DFT results

Q: What does DFT (PBEsol) give for trigonal Cs2LiRhF6 in P-3m1 (ε_[11-20] = +2%, uniaxial)?
A: The ΔE vs. the undeformed cell is 0.701 meV atom⁻¹ and the uniaxial stress (tension positive) is 0.662 GPa.

Task: estimate the rMS-RPBEl result for tetragonal PtPd2Au in P4/mmm (biaxially strained by +2% in the (001) plane) (remark: doubtful).
Answer: ΔE vs. the undeformed cell 4.501 meV atom⁻¹

Q: What does SG4 give for monoclinic Hg2Ge2PAs3 in C2 (biaxially strained by +0.5% in the (001) plane)?
A: The ΔE vs. the undeformed cell is 0.406 meV atom⁻¹ and the average in-plane normal stress (+ tensile, − compressive) is 0.600 GPa.

Task: estimate the MACE-MPA-0 (machine-learned potential) result for orthorhombic Bi2Se3 in Pnma (+1.5% biaxial strain in the (001) plane, other dimensions held).
Answer: ΔE vs. the undeformed cell 2.361 meV atom⁻¹ and average in-plane normal stress (+ tensile, − compressive) 0.797 GPa

Task: estimate the PET-OMat-S (machine-learned potential) result for orthorhombic InGa5Al2P2As6 in Fmm2 (biaxially strained by -3% in the (001) plane).
Answer: ΔE vs. the undeformed cell 14.00 meV atom⁻¹ and average in-plane normal stress (+ tensile, − compressive) -3.329 GPa

Q: What does DFT (PBEsol) give for trigonal Be3Zn3S4Te2 in P3m1 ((0001) in-plane biaxial strain of +1.5%, no out-of-plane cell relaxation)?
A: The ΔE vs. the undeformed cell is 4.374 meV atom⁻¹ and the average in-plane normal stress (+ tensile, − compressive) is 2.486 GPa.

Q: What does PET-OMat-S (machine-learned potential) give for orthorhombic ordered Ti0.75Hf0.25C in Cmmm (biaxially strained by -2% in the (001) plane)?
A: The ΔE vs. the undeformed cell is 13.85 meV atom⁻¹ and the average in-plane normal stress (+ tensile, − compressive) is -10.63 GPa.

Q: What does DFT (r2SCAN) give for orthorhombic Co4RhNiAl6 in Imm2 (uniaxial strain ∥ [001]: +1%, transverse dimensions constant) (remark: doubtful)?
A: The ΔE vs. the undeformed cell is 1.247 meV atom⁻¹ and the uniaxial stress (tension positive) is 3.388 GPa.

Task: estimate the MACE-MPA-0 (machine-learned potential) result for orthorhombic Co3Cu3Sn2 in Pmmm (ε_[010] = -2%, uniaxial).
Answer: ΔE vs. the undeformed cell 1.260 meV atom⁻¹ and uniaxial stress (tension positive) -1.470 GPa

Q: What does MACE-MPA-0 (machine-learned potential) give for orthorhombic Hf3NbO8 in Cmmm (ε_[001] = -2%, uniaxial)?
A: The ΔE vs. the undeformed cell is 2.824 meV atom⁻¹ and the uniaxial stress (tension positive) is -4.147 GPa.

Task: estimate the EAM (force field) result for fcc copper (ε_[001] = +3%, uniaxial).
Answer: ΔE vs. the undeformed cell 2.372 meV atom⁻¹ and uniaxial stress (tension positive) 2.264 GPa

Q: What does WC give for tetragonal BZO (BaZrO3) in I4/mcm (sheared by +4.5% between the [100] and [001] axes)?
A: The ΔE vs. the undeformed cell is 7.575 meV atom⁻¹ and the σ_shear is 3.819 GPa.

Q: What does MACE-MPA-0 (machine-learned potential) give for monoclinic Al4InGaP4As2 in Cm (ε_[001] = +4.5%, uniaxial)?
A: The ΔE vs. the undeformed cell is 14.15 meV atom⁻¹ and the uniaxial stress (tension positive) is 4.452 GPa.

Task: estimate the DFT (PBEsol) result for orthorhombic UAu2 in Cmmm (biaxially strained by +3% in the (001) plane) (remark: doubtful).
Answer: ΔE vs. the undeformed cell 31.04 meV atom⁻¹

Q: What does DFT (r2SCAN) give for orthorhombic Rh3Zn in Imm2 ((100) in-plane biaxial strain of +1.5%, no out-of-plane cell relaxation) (remark: doubtful)?
A: The ΔE vs. the undeformed cell is 9.878 meV atom⁻¹.

Q: What does PET-OMat-S (machine-learned potential) give for LaNiRhSn2 in P4/nmm (-1.5% biaxial strain in the (001) plane)?
A: The ΔE vs. the undeformed cell is 3.103 meV atom⁻¹ and the average in-plane normal stress (+ tensile, − compressive) is -1.641 GPa.

Q: What does SevenNet-l3i5 (machine-learned potential) give for tetragonal FeNi4Zn3 in P4/mmm (biaxially strained by +2% in the (001) plane)?
A: The ΔE vs. the undeformed cell is 2.183 meV atom⁻¹ and the average in-plane normal stress (+ tensile, − compressive) is 1.288 GPa.

Task: estimate the DFT (PBEsol) result for monoclinic In3Al2Sb3As2 in Cm (biaxially strained by +1% in the (001) plane).
Answer: ΔE vs. the undeformed cell 1.562 meV atom⁻¹ and average in-plane normal stress (+ tensile, − compressive) 0.845 GPa

Task: estimate the PET-OMat-S+D3(BJ) (machine-learned potential) result for Ruddlesden–Popper Sr3Ti2O7 in I4/mmm (-4.5% biaxial strain in the (110) plane, other dimensions held).
Answer: ΔE vs. the undeformed cell 66.66 meV atom⁻¹ and average in-plane normal stress (+ tensile, − compressive) -20.55 GPa

Q: What does MACE-MPA-0 (machine-learned potential) give for orthorhombic PdNiCuSn in Pmmm (sheared by +3.6% between the [001] and [010] axes)?
A: The ΔE vs. the undeformed cell is 3.440 meV atom⁻¹ and the σ_shear is 2.114 GPa.

Task: estimate the DFT (r2SCAN) result for SrCuO6I in P-31c (-3% biaxial strain in the (0001) plane) (remark: doubtful).
Answer: ΔE vs. the undeformed cell 19.35 meV atom⁻¹

Q: What does DFT (r2SCAN) give for trigonal InGaWO6 in P-31c (ε_[0001] = -1%, uniaxial)?
A: The ΔE vs. the undeformed cell is 0.663 meV atom⁻¹ and the uniaxial stress (tension positive) is -1.587 GPa.

Q: What does GFN1-xTB (tight binding) give for CuAu-ordered Ga2PAs in P-4m2 (-2% biaxial strain in the (001) plane)?
A: The ΔE vs. the undeformed cell is 5.914 meV atom⁻¹ and the average in-plane normal stress (+ tensile, − compressive) is -2.103 GPa.

Q: What does EAM (force field) give for tetragonal Ti4W5 in I4/mmm (ε_[100] = +2.4%, uniaxial)?
A: The ΔE vs. the undeformed cell is 3.274 meV atom⁻¹ and the uniaxial stress (tension positive) is 2.502 GPa.